Computed values

At the PBEsol on r²SCAN+rVV10 geometries level, a shorted capacitor of wurtzite ZnO (0001) between RuAl(110) electrodes (8 cation planes thick, CsCl-type RuAl strained to fit the film, abrupt single-domain model) (remark: the same calculation in r2SCAN+rVV10 missed its lab check; the electrode is strained by up to 6.2%; an electrode reconstructed; carriers spilled into the film in r2SCAN+rVV10, so barriers and fields reflect a pinned band edge, not the interface; includes any change in the interface's bonding) shows a change in electron Schottky barrier height on polarization reversal (P away from minus toward the electrode) of -1.01 eV.